Computed values

Li2HgGaGeSb [P3m1] | r²SCAN+D4 | modulus of rigidity: 21 GPa | elastic modulus (E): 55 GPa
CaGa2BiAs (calcium gallium bismuth arsenide) [P21/m] | r²SCAN+rVV10 | modulus of rigidity: 33 GPa | elastic modulus (E): 82 GPa
LiCuO2 [P21/c] | r²SCAN+U | modulus of rigidity: 60 GPa | elastic modulus (E): 147 GPa
Co3B [I-4] | r2SCAN | modulus of rigidity: 105 GPa | elastic modulus (E): 275 GPa; vs observed: Co3B (amorphous): Young's modulus = 176.5 GPa (293 K)
Nb4C3N [R-3m] | r2SCAN | modulus of rigidity: 190 GPa | elastic modulus (E): 472 GPa
Mn-Rh-Ir compound Mn2RhIr [P4/mmm] | r2SCAN | modulus of rigidity: 125 GPa | elastic modulus (E): 310 GPa
SrLaFeRuO6 [P21] | r2SCAN | modulus of rigidity: 74 GPa | elastic modulus (E): 196 GPa
NaGdCr4S8 (sodium gadolinium chromium sulfide) [Pmn21] | r2SCAN | modulus of rigidity: 50 GPa | elastic modulus (E): 126 GPa
CuFeSc2O5 [P-6m2] | r²SCAN+U | modulus of rigidity: 53 GPa | elastic modulus (E): 145 GPa
Zr-Mn-Ni compound Zr2Mn3Ni [P63/mmc] | r2SCAN | modulus of rigidity: 77 GPa | elastic modulus (E): 187 GPa
Co3AsO6 [R3] | r²SCAN+U | modulus of rigidity: 85 GPa | elastic modulus (E): 223 GPa
Sc2TiO5 (scandium titanium oxide) [C2/m] | r2SCAN | modulus of rigidity: 73 GPa | elastic modulus (E): 191 GPa
LaCo9Si4 [I4/mcm] | r2SCAN | modulus of rigidity: 78 GPa | elastic modulus (E): 206 GPa
Ti3N2 (titanium nitride) [R-3c] | r2SCAN | modulus of rigidity: 143 GPa | elastic modulus (E): 359 GPa
Cr3Fe3Si2P [P-62m] | r2SCAN | modulus of rigidity: 122 GPa | elastic modulus (E): 291 GPa
CuAl3As2Se2 [P-4m2] | r2SCAN | modulus of rigidity: 37 GPa | elastic modulus (E): 95 GPa